Computed values

Formula  Symmetry  System  Method  Remark  Result
reaction MoH2(EtCp)2* + O* → MoH2(cyclo[C(CHCH3)CHCHCHCH])(EtCp)* + OH* on Mo(110)  -  -  rev-vdW-DF2  -  r(C···H) of the scissile bond in the transition structure 1.52 angstrom; H-O separation at the saddle point for the nascent bond 1.17 angstrom; ν_imag of the transition state (magnitude, slab frozen) 1106 cm^-1; transition-state net Bader charge of the adsorbate -2.36 e; ZPE correction to Ea,fwd -0.13 eV
SiMe4 adsorbed on bare Co(0001)  -  intact molecule, surface coverage 1.19 nm^-2  rev-vdW-DF2  the same calculation in r2SCAN+rVV10 missed its lab check  adsorbate binding energy Eb (more negative = stronger binding) -0.40 eV
quartz (SiO₂)  No. 154  Os_Si center, total spin moment of 2 μB in the 0 charge state and 3 μB in the -1 charge state, with a metastable structure in the 0 charge state  HSE06  -  mass-weighted lattice relaxation ΔQ between the 0 and -1 charge states 2.95 amu^½ Å; maximum atomic displacement between charge states 0 and -1 0.27 angstrom
gas-phase ion-pair formation e⁻ + RuCpEt(CO) → RuCpEt⁻ + CO⁺ + e⁻  -  -  B2GP-PLYP-D3(BJ)//ωB97X-D3(BJ)  not checked against measurements  thermodynamic threshold (T = 0 K) 16.04 eV
attack of aqueous OH⁻ on the SiGe cluster model SiH₂(OH)-Si(GeH₃)₃ with cleavage of the Si–Si bond  -  microsolvated by 3 extra waters, 1 mol/L etchant, associative route  PBE0-D3(BJ)/SMD//B3LYP-D4  this method missed its lab check  reactant-complex free energy at 25 °C, referenced to the free reactants -12.7 kJ/mol; first transition-state free energy referenced to the reactants at infinite separation (silicon–oxygen bond formation, 25 °C) 45.6 kJ/mol; relative Gibbs energy of intermediate 1 (adduct, 25 °C, separated reactants = 0) 17.9 kJ/mol; relative Gibbs energy ΔG of INT2 (bond cleaved, incoming group bound to the central atom, 25 °C, separated reactants as zero) -29.2 kJ/mol; ΔG‡ for H transfer via TS3 measured from the separated reactants at 25 °C -13.3 kJ/mol; Gibbs free energy of the product complex relative to the separated reactants at 25 °C -74.6 kJ/mol
O-site F dopant in low-density a-InGaZnO₄ (4.75 g/cc)  -  mean value over the sites  HSE06  a learned potential made the glass; not checked against measurements; some of its traps are shallow in r2SCAN, and may ionise in a larger cell  charge-state transition level (+1/-1) under the CBM -0.28 eV
OH/c-TaN(100), clean surface, distorted  -  intact molecule, surface coverage 0.65 nm^-2  r2SCAN+rVV10  this method missed its lab check; the thin slab distorts; the surface is metastable, as it has a lower form  adsorbate binding energy Eb (more negative = stronger binding) -4.63 eV
2×1-reconstructed Si(100) slab with both atoms of every dimer singly Cl-terminated  -  surface Cl atom (bonded to Ga of the adsorbate; 2.6 Å above the adsorbate-free surface's top heavy atom) beside reacted GaMe3 (split into C2H6ClGa (with Cl from the slab, with no bond to the surface) and CH3 (on Si)), surface coverage 0.85 nm⁻²  r2SCAN ΔSCF on r2SCAN+rVV10 geometries  its lab check passed, but had no case like this; other products may be lower  BE(Cl 2p3/2) relative to E_vac of the surface prior to adsorption (single-line experimental calibration) 203.82 eV
gaseous Fe(NO)2  -  name: dinitrosyliron  ωB97M-V without VV10//ωB97X-D3(BJ)  spin-contaminated  dipole moment 0.00 D
I2-adsorbed hydroxylated α-Al₂O₃ (0001) surface, 15.3 bridging OH groups/nm²  -  intact molecule, surface coverage 0.73 nm^-2  r2SCAN+rVV10  -  deformation energy of the substrate 0.11 eV; deformation energy of the adsorbate 0.03 eV; adsorbate-surface interaction energy relative to the deformed fragments -0.95 eV; nonlocal vdW term of the adsorption energy -0.22 eV; ZPE change on adsorption 0.01 eV; top harmonic vibrational wavenumber of the adsorbate 192 cm^-1
gaseous Ru(C5H4F)2 (C5H4F has SMILES Fc1cc[cH-]c1)  -  from the crystal with space group P21/c, 4 formula units per primitive cell, hypothetical packing copied from the Fe analogue  rev-vdW-DF2  -  dipole moment 2.53 D; harmonic wavenumber of the lowest-frequency vibrational mode 25 cm^-1; mean Ru-C bond length 2.183 angstrom
zinc-blende GeSi  No. 216  Zr_Ge center  r2SCAN with HSE06 band edges  -  single stable charge state of the dopant 0.00 e
AlN  -  La_Al center, 1e20 neutral defects per cm³ at 300 K, in the relaxation time approximation  r2SCAN + T-matrix and Boltzmann transport  this method missed its lab check  phonon frequency at 50% cumulative lattice thermal conductivity 6.8 THz; phonon MFP Λ at κ_cum/κL = 50% 50 nm
bare (110) face of tungsten  -  reaction SiH3(NiPr2) → SiH3* + NiPr2* (SiH3(NiPr2) = (diisopropylamino)silane) at a full inhibitor layer of butanethiol (bound by BuSH → C4H9* + S* + ½ H2; 2.7 per nm²), supercell area of 1.48 nm²  rev-vdW-DF2//r2SCAN+rVV10  not checked against measurements; an unconfirmed saddle; the inhibitors move aside, over an unknown barrier  transition-state energy relative to the separated reactants 0.47 eV; ΔE‡ (from the adsorbed state) 1.66 eV; ΔETS = ETS(with inhibitor) − ETS(without inhibitor), best site on each surface 3.08 eV
Si₂₈B₆P₄O₇₅ model of BPSG with three B and two P for every 14 Si  -  one Cl2 molecule, at one cell's bottleneck, in a ring of 5 Si, 1 B, 1 P and 7 O atoms, centred 2.19 Å from the nearest atom of the undisturbed glass, closest contact Cl to B 2.56 Å, at the transition state  r2SCAN+rVV10  the glass is a bond-switching model  net AIM charge on the molecule 0.03 e; molecular bond length 1.978 angstrom; largest atomic displacement u_max (glass atoms only) 0.56 angstrom; strain energy of the glass network 0.67 eV
HfO₂ in the antipolar Pbca structure with a cation-site Ti doping level of 12.5%  -  unstressed, disorder represented by a single Hf₂₈Ti₄O₆₄ quasirandom cell  PBEsol  not checked against measurements  calculated band gap Eg (counting any defect levels) 2.95 eV
GaF₃(011̄2) with one added GaF₃ unit  -  reaction Ga(hfac)2* + F* → GaF(hfac)2(g) at the added Ga atom (originally bonded to 6 F), cell area 2.01 nm²  r2SCAN+rVV10  not checked against measurements  E_des(etch product) 3.23 eV
non-crystalline In-Zn oxide of metal composition In:Zn = 1:1  -  O atom (bonded to 2 In and 1 Zn; 2.50 Å from the defect) at an O vacancy holding one H (charge -1; as H on metal; the missing O was bonded to 4 In; nearest metals In at 1.9 Å, In at 2.1 Å, In at 2.3 Å, In at 2.6 Å and Zn at 3.1 Å)  HSE06 on r2SCAN geometries  such values missed their lab check; a learned potential made the glass; it may ionize in a larger cell; metals trap two of the electrons, and in HSE06 such forms are almost never as stable as charge +1  NQCC C_Q for ¹⁷O 5.33 MHz
reaction TeS₂(g) → TeS(g) + S(g)  -  -  r2SCAN-D4//ωB97X-D3(BJ)  not checked against measurements  bond cleavage energy at 0 K 2.66 eV
freestanding (1̄01)-oriented monoclinic HfO₂ (P21/c) thin film with a thickness of 8 cation layers  -  biaxial strain ε = +1.5%, bare surfaces  r2SCAN+rVV10  the same calculation in HSE06 missed its lab check; the k-mesh can miss a band edge  mean bulk-based ionization potential (IP) of the top and bottom surfaces 6.64 eV
gas-phase reaction of Y(OH) with a free electron to produce Y and the OH⁻ anion  -  -  ωB97M-V//ωB97X-D3(BJ)  not checked against measurements; an atom's spin-orbit lowering may be too small  thermodynamic threshold (T = 0 K) 3.87 eV
non-crystalline AlF₃  -  ligand transfer F* + SiHCl(CH3)2 → Cl* + SiHF(CH3)2, which hands Cl to a top Al atom (originally bonded to 5 F), cell area 1.39 nm²  r2SCAN+rVV10  one site of one small amorphous model  bond distance of the new Cl–Al bond in the final state 2.08 angstrom
the aqueous cleavage of the Si-Cl bond of SiCl3-Cl by OH⁻  -  3 further explicit waters, etchant at 1 mol/L, associative path  r2SCAN-D4/SMD//B3LYP-D4  this method missed its lab check; the change with temperature is unreliable  log10(k_Eyring/s⁻¹) per bond at 80 °C with 1 mol/L etchant 3.7
amorphous In-Ga-Zn oxide (In:Ga:Zn = 2:1:1)  -  O atom (bonded to 2 In and 1 Ga; 3.55 Å from the defect) at an O vacancy holding one H (charge +1; as H on metal; the missing O was bonded to 4 In; nearest metals In at 2.0 Å, In at 2.3 Å, In at 2.5 Å, In at 2.7 Å and In at 3.6 Å)  r2SCAN  not checked against measurements; a learned potential made the glass; without the cell's charged background, about 0.2 eV higher per unit of positive charge; with the core hole its sign may differ  initial-state O 1s core-level binding energy shift relative to the O average in the defect-free film -0.15 eV; initial-state O 1s core-level binding energy shift relative to the same atom in the defect-free structure 0.05 eV
AlH₃(N(CH₃)₃)* → AlH₃* + N(CH₃)₃* on the Rh(111) surface  -  -  r2SCAN+rVV10//rev-vdW-DF2  the same calculation in rev-vdW-DF2 missed its lab check; it probably has a faster way to split; the slab's lower magnetic state isn't used  activation energy (Ea) relative to the adsorbed reactant state 1.61 eV; energy of the activated complex relative to the reactant in the gas phase -3.04 eV
Sr–Pt pair (neutral atoms, isolated)  -  lowest-energy state found, classical scattering from the repulsive branch, as a function of c.m. collision energy  scalar-relativistic ωB97M-V  not checked against measurements  cross section for momentum transfer at an energy of 100 eV 4.99 Å²; cross section for momentum transfer at an energy of 300 eV 3.32 Å²; cross section for momentum transfer at an energy of 1000 eV 1.93 Å²; cross section for momentum transfer at an energy of 3000 eV 1.07 Å²
Tc–Te pair (neutral atoms, isolated)  -  lowest state found, referenced to the free atoms  scalar-relativistic Hartree-Fock  not checked against measurements  pair interaction energy at an interatomic distance of 0.8 Å 638.8 eV; pair interaction energy at an interatomic distance of 0.9 Å 405.2 eV; pair interaction energy at an interatomic distance of 1 Å 265.9 eV; pair interaction energy at an interatomic distance of 1.1 Å 177.5 eV; pair interaction energy at an interatomic distance of 1.2 Å 119.4 eV; pair interaction energy at an interatomic distance of 1.3 Å 81.31 eV
Ir(111) slab with a p(2×2) array of O adatoms in threefold fcc positions (¼ monolayer)  -  C atom (in C6H15O3Si; bonded to 3 H and C; 2.7 Å above the adsorbate-free surface's top heavy atom) of reacted Si(OEt)4 (split into C6H15O3Si (on Ir and O) and C2H5O (on Ir)), surface coverage 0.98 nm⁻²  RPBE ΔSCF on r2SCAN+rVV10 geometries  not checked against measurements; other products may be lower  core-level C 1s binding-energy shift (relative to C bonded to 3 H and C in gaseous Si(OEt)4, after adding the adsorbate-free surface's work function) -0.71 eV
indium cluster (n = 4) on a monolayer MoS₂ support  -  putative global minimum, unreacted with the surface  r2SCAN+rVV10 in VASP  this method missed its lab check; a larger cell may hold a lower, longer shape  binding energy per atom relative to free atoms (positive = bound) 1.80 eV
RuAl  No. 221  free-standing (100) nanofilm (thickness 1.04 nm), 7 atomic layers, Al-terminated on both sides, ordered H adlayer of 5.6 atoms/nm² on the top surface, T = 300 K, transport along [011]  RPBE on rescaled r2SCAN geometries  not checked against measurements  ballistic conductance per unit width 10.8 G₀/nm; ballistic conductance per unit area 0.788 ×10¹⁵ S/m²; area-normalized ballistic conductance relative to bulk 0.594; fraction of bulk conductivity at the same constant scattering time 0.507; ballistic conductance normalized to the clean-film value in the same crystallographic direction 1.09
O vacancy in the vicinity of the a-InGaZn₄O₇/a-HfO₂ interface  -  depth in a-HfO₂ = 5.4 Å, relative to interface 1  HISS  one site in one model; one charge is only metastable; the defect moves or rebonds away from this site; a lower structure may be missing; the same calculation in HSE06 missed its lab check  +2/+1 CTL referenced to the VBM of amorphous InGaZn₄O₇ 6.32 eV; +2/0 CTL referenced to the VBM of amorphous InGaZn₄O₇ 5.20 eV
wurtzite CdS  P63mc  interstitial B  G₀W₀@r2SCAN + r2SCAN+rVV10 relaxation energies  a lower state may be missing; a doubtful quasiparticle; not converged with the cell's size; not checked against measurements  charge-state transition level (+1/0) referenced to the VBM 2.33 eV